Calculated properties

Calculations on RuNi₂Cu in P6̄m2, #187 (-1.5% uniaxial strain along [1-100]) with LDA yield an electronic DOS in a window of about ±0.2 eV centered on the Fermi energy of 1.094 states/eV per atom and a mean Fermi speed of 3.162 10⁵ m/s.

Calculations on RbLiZrF₆ in P312, #149 with PBEsol yield an atomic volume of 17.2 Å³/atom.

With PBEsol, we obtain for GaAl₄P₄N in P1, #1 a formation energy from the elements of -0.61 eV per atom.

With r2SCAN, we obtain for Ru₂Co in P6̄2m, #189 an electronic DOS in a window of about ±0.2 eV centered on the Fermi energy of 1.164 states/eV per atom, a directionally averaged bare plasma frequency of 4.635 eV, an ω_p ∥ c of 5.441 eV, a direction-averaged resistivity scaling figure of merit (ρ_0λ) of 8.442 10⁻¹⁶ Ω m², a basal-plane ρλ of 10.57 10⁻¹⁶ Ω m² and a c-axis resistivity–mean free path product of 6.016 10⁻¹⁶ Ω m².